Computed values

crystal  space group  system  method  remark  defect formation energy [eV]
ordered AlP$_{0.25}$Sb$_{0.75}$  #160  neutral V$_{Sb}$ center (site 1 of 3), 32-atom supercell, referenced to the pure elements  GGA-PBEsol  -  3.2
SrAg$_6$As$_2$  #123  neutral Sr$_{Ag}$ center (site 3 of 3), 36-atom supercell, referenced to the pure elements  optB88-vdW  doubtful: it includes the strain energy of another functional's geometry  -0.4
La$_5$In$_2$As  #140  neutral V$_{La}$ center (14-fold site), 32-atom supercell, referenced to the pure elements  r2SCAN meta-GGA  -  1.4
Pd4Zn2SnGe  P4/mmm  neutral Pd vacancy, 32-atom cell, from the pure elements  optB88-vdW  doubtful: it includes the strain energy of another functional's geometry  0.5
Ca$_5$MnSe$_6$  #12  neutral Mn$_{i}$ center, 36-atom supercell, referenced to the pure elements  GGA-PBEsol  -  2.4
Ga4BAs3Sb2  R3m  neutral H interstitial, 40-atom cell, from the pure elements  MACE-MPA-0 (machine-learned potential)  -  0.1
TiCuAl$_2$  #1  neutral Cu$_{Al}$ center (next to 9 Al and 3 Cu), 36-atom supercell, referenced to the pure elements  r2SCAN meta-GGA  -  0.3
NbMoSSe$_3$  #25  neutral V$_{Nb}$ center (next to 6 Se), 24-atom supercell, referenced to the pure elements  MACE-MPA-0 (machine-learned potential)  doubtful: it includes the strain energy of another functional's geometry  4.3
Mg7Au2In  I4/mmm  neutral Mg-on-Au antisite, 50-atom cell, from the pure elements  AM05  doubtful: it includes the strain energy of another functional's geometry  2.1
CsRbK$_2$OI$_2$  #107  neutral V$_{Rb}$ center, 35-atom supercell, referenced to the pure elements  HSE06 hybrid DFT  doubtful: it includes the strain energy of another functional's geometry  2.0
TaW$_3$S$_7$Te  #156  neutral V$_{S}$ center (site 7 of 7), 36-atom supercell, referenced to the pure elements  r2SCAN+SOC  doubtful: it includes the strain energy of another functional's geometry  2.8
Nb$_{10}$Si$_6$C  #162  neutral C$_{i}$ center, 34-atom supercell, referenced to the pure elements  HSE06 hybrid DFT  doubtful: it includes the strain energy of another functional's geometry  -0.3
Ba$_2$MgAl$_2$As$_4$  #12  neutral V$_{Al}$ center, 36-atom supercell, referenced to the pure elements  PBEsol+D3(BJ)  doubtful: it includes the strain energy of another functional's geometry  2.1
BaMg$_4$GeSi$_2$  #123  neutral Mg$_{Si}$ center, 32-atom supercell, referenced to the pure elements  PET-MAD-S 1.6 (machine-learned potential)  -  1.8
HfTiP  P31m  neutral P vacancy (next to 3 Hf and 6 Ti), 27-atom cell, from the pure elements  rev-vdW-DF2  doubtful: it includes the strain energy of another functional's geometry  4.2
Ti$_2$FeIr  #123  neutral Fe$_{Ti}$ center, 32-atom supercell, referenced to the pure elements  MS0  doubtful: it includes the strain energy of another functional's geometry  0.9